DFT results

InCu4Y5 (P4/mmm) | r²SCAN | CIELAB lightness L* 72 | a* 3 | CIE 1976 b* coordinate 1 | CIELAB chroma C* 3
Sn8AgCa2 (P4/mmm) | r²SCAN | CIELAB lightness L* 92 | a* 0.00 | CIE 1976 b* coordinate 3 | CIELAB chroma C* 3
Pt6Ba2SbP (C2/m) | r²SCAN | CIELAB lightness L* 77 | a* 0.00 | CIE 1976 b* coordinate 3 | CIELAB chroma C* 3
Ru3TbB2 (P6/mmm) | r²SCAN | CIELAB lightness L* 74 | a* 10 | CIE 1976 b* coordinate 3 | CIELAB chroma C* 10
PdPt6In (P4/mmm) | r²SCAN | CIELAB lightness L* 86 | a* 0.00 | CIE 1976 b* coordinate 5 | CIELAB chroma C* 5
InZr2ScB (P4/mmm) | r²SCAN | CIELAB lightness L* 77 | a* 1 | CIE 1976 b* coordinate -5 | CIELAB chroma C* 5
Al2Zn2Au3 (C2/m) | r²SCAN | CIELAB lightness L* 84 | a* 1 | CIE 1976 b* coordinate 0.00 | CIELAB chroma C* 1
GaIr3Ca2Ge4 (P-4m2) | r²SCAN | CIELAB lightness L* 76 | a* 5 | CIE 1976 b* coordinate 1 | CIELAB chroma C* 6
Nb3GeB (Cmcm) | r²SCAN | CIELAB lightness L* 76 | a* 1 | CIE 1976 b* coordinate 3 | CIELAB chroma C* 3
Cu2Hf (P6/mmm) | r²SCAN | CIELAB lightness L* 83 | a* -1 | CIE 1976 b* coordinate 11 | CIELAB chroma C* 11
Sc2Ni4AlSi3 (P-4m2) | r²SCAN | CIELAB lightness L* 72 | a* 0.00 | CIE 1976 b* coordinate 2 | CIELAB chroma C* 2
ZnPt3Fe2 (P4/mmm) | r²SCAN | CIELAB lightness L* 81 | a* -2 | CIE 1976 b* coordinate 3 | CIELAB chroma C* 4
Co3Fe5 (Cmmm) | r²SCAN | CIELAB lightness L* 77 | a* 2 | CIE 1976 b* coordinate 0.00 | CIELAB chroma C* 2
Rh4MgSe8 (F-43m) | r²SCAN | CIELAB lightness L* 71 | a* -1 | CIE 1976 b* coordinate -1 | CIELAB chroma C* 2
GaPtPd2 (P4/mbm) | r²SCAN | CIELAB lightness L* 82 | a* -1 | CIE 1976 b* coordinate 2 | CIELAB chroma C* 2
PtCoP (P4/nmm) | r²SCAN | CIELAB lightness L* 72 | a* 1 | CIE 1976 b* coordinate 5 | CIELAB chroma C* 5